compound	space group	functional	remark	formation enthalpy [eV atom⁻¹]
CaPt2B2C	I4/mmm	DFT-PBEsol	-	-0.53
TiTa2Ru5Al2	P4/mmm	hybrid DFT (HSE06)	-	-0.87
TiPt2	Cmcm	OFR2	doubtful: it includes the strain energy of another functional's geometry	-0.89
Ti7TaC4	R3m	hybrid DFT (HSE06)	-	-0.79